According to r2SCAN+rVV10, RbAu2Sb2 (No. 12) has an atomic volume of 26.6 Å³/atom.